Calculated properties

Free carriers (electrons) in C16H24AgKN4O12 (I4/m) was studied in r2SCAN + SOC (remark: The electrons are so heavy that they may hop rather than move in bands, which the calculation assumes), where its S at carrier concentration 1e+18 cm⁻³ and T = 900 K equals -709 μV K⁻¹, its S at carrier concentration 1e+19 cm⁻³ and T = 900 K equals -510 μV K⁻¹, its S at carrier concentration 1e+20 cm⁻³ and T = 900 K equals -310 μV K⁻¹ and its S at carrier concentration 1e+21 cm⁻³ and T = 900 K equals -88 μV K⁻¹.

Ni2GaO2(BO3) ludwigite was studied in r2SCAN+U, where its 1D u_rms(Ni) at 298 K equals 0.063 angstrom, its 1D u_rms(Ga) at 298 K equals 0.061 angstrom, its 1D u_rms(B) at 298 K equals 0.064 angstrom and its 1D u_rms(O) at 298 K equals 0.068 angstrom.

YMgAl (P-62m) was studied in HSE06 + SOC, where its thermoelectric power of the undoped crystal at 300 K equals -10 μV K⁻¹, its thermoelectric power of the undoped crystal at 600 K equals -19 μV K⁻¹ and its thermoelectric power of the undoped crystal at 900 K equals -22 μV K⁻¹.

Within r2SCAN, GeO2 (Pna21) is found to have a wavenumber of the most intense infrared band of 839 cm⁻¹, an infrared intensity I_IR of the strongest IR-active phonon of 420 km/mol, a total infrared absorption intensity of 1751 km/mol and a highest polar LO phonon frequency of 965 cm⁻¹.